Calculated properties

Calculations on tetragonal Cr1 Ga3 Pt4 Sr2 [P-4m2, #115] with r²SCAN yield a largest spin moment within a sphere of 3.43 μB.

With r²SCAN, we obtain for orthorhombic Al1 Ni1 Sc1 [Pnma, #62] an electrons per atom (filled shells, Sc 3d) of 1.9, a band centre from the Fermi level (filled shells, Sc 3d) of -2.10 eV, an electrons per atom (filled shells, Ni 3d) of 8.9, a band centre from the Fermi level (filled shells, Ni 3d) of -2.28 eV, an electrons per atom (filled shells, Al 3p) of 2.6 and a band centre from the Fermi level (filled shells, Al 3p) of -3.00 eV.

Calculations on trigonal Fe2 O9 Sr3 Te1 [P-3m1, #164] with r2SCAN+U yield a nearest neighbours (Fe–O) of 1.91 Å, a nearest neighbours (Te–O) of 1.92 Å and a nearest neighbours (Sr–O) of 2.74 Å.

With r2SCAN shifted to the HSE06 gap, we obtain for monoclinic Ba1 Cu1 O6 Se2 [P2_1/c, #14] a refractive index at long wavelengths of 1.82, an electronic permittivity of 3.32, a refractive index at 589 nm of 1.85, a birefringence at long wavelengths of 0.026, a birefringence at 589 nm of 0.034 and a Abbe number of 35.

Calculations on orthorhombic Au1 N1 V3 [Cmmm, #65] with r²SCAN yield a field gradient Vzz (N) of -0.25 ×10²¹ V/m², a field gradient's asymmetry (N) of 0.45, a quadrupole coupling size (N) of 0.126 MHz and a highest NQR line (N) of 0.108 MHz.

With r2SCAN+rVV10, we obtain for Ba2AgZn3Sb4 [P-4m2] an energy of formation of -0.6 eV per atom.

With r2SCAN+U, we obtain for triclinic Cr1 Mn1 O12 V4 [P1, #1] an electrons per atom (filled shells, Mn 3d) of 5.1, a band centre from the valence band top (filled shells, Mn 3d) of -3.47 eV, an electrons per atom (filled shells, Cr 3d) of 4.0, a band centre from the valence band top (filled shells, Cr 3d) of -3.76 eV, an electrons per atom (filled shells, V 3d) of 2.9 and a band centre from the valence band top (filled shells, V 3d) of -5.49 eV.

Calculations on monoclinic Ac1 Fe2 O6 Y1 [Cm, #8] with r2SCAN+U shifted to the HSE06 gap yield an onset of direct absorption at 1 per μm of 3.66 eV, a theoretical onset above band gap of 0.07 eV, an onset of direct absorption at 10 per μm of 3.99 eV, a direct absorption at 589 nm of 0.00 per μm and an efficiency of an ideal solar cell 0.5 μm thick by direct absorption of 0.7 %.